bare Cu(111) versus amorphous SiO2 with 4.1 OH per nm², initial uptake of HfCl4 after the inhibitor pyridine (100 Pa; a layer with a one-molecule gap in each cell wherever it stays), precursor at 10 Pa | transition-state theory on optB88-vdW//r2SCAN+rVV10 (no better than guessing on published processes) (remark: r2SCAN+rVV10 missed its lab check on sticking probabilities; first steps on ideal surfaces, not a film's selectivity; one patch of a glass that a learned potential made; the limits are for a further step that takes 1 s or no time; the slab has a lower form; this approach missed its lab check on selectivity; uptake on Cu(111) is rough) | lower bound on log10 of the ratio of uptake rates, Cu(111) to SiO2, at 150 °C -8.1 | lower bound on log10 of the ratio of uptake rates, Cu(111) to SiO2, at 250 °C -9.6 | lower bound on log10 of the ratio of uptake rates, Cu(111) to SiO2, at 350 °C -10.5 | upper bound of log_10(r_Cu(111)/r_SiO2), r = uptake rate, at 150 °C 0.0 | upper bound of log_10(r_Cu(111)/r_SiO2), r = uptake rate, at 250 °C 0.0 | upper bound of log_10(r_Cu(111)/r_SiO2), r = uptake rate, at 350 °C 0.0